[r2SCAN+rVV10] LiNiGa2 (space group Fm-3m): redness a* less yellowness b* = 10
[r2SCAN meta-GGA] Co3NiSi8 (space group Pm-3m): redness a* less yellowness b* = 9.0
[r2SCAN meta-GGA] ErSiS (space group P3m1): redness a* less yellowness b* = 18
[r2SCAN meta-GGA] CaTb3Sc4Te8 (space group R-3m): redness a* less yellowness b* = 44